Simulation summary

When the etch step (*O)2SiF2 + CF3(g) → (*O)SiF2(CF3) + *O• (CF3• breaking the Si-O back bond, from the Si side; once the site has reacted with 1 HF) on α-cristobalite SiO₂(101) surface with a coverage of 4.9 F/nm² (1.63 nm² cell) is calculated with transition-state theory on HSE06-D3(BJ)//r2SCAN+rVV10 with a ωB97M-V cluster correction (remark: r2SCAN+rVV10 missed its lab check on barriers; a lower path may exist; its electronic state is in doubt; semilocal DFT tends to lower or remove radicals' barriers), the log10 of the forward rate per vacant site (s⁻¹) from the gas at a reactant partial pressure of 1 Torr and 25 °C is -42.3, the log10 of the forward rate per vacant site (s⁻¹) from the gas at a reactant partial pressure of 1 Torr and 250 °C is -23.4, the log10 of the forward rate per vacant site (s⁻¹) from the gas at a reactant partial pressure of 1 Torr and 600 °C is -13.0, the log10 of the rate constant in s⁻¹ for reaction from the adsorbed state at 25 °C is -34.0 and the log10 of the rate constant in s⁻¹ for reaction from the adsorbed state at 250 °C is -14.4.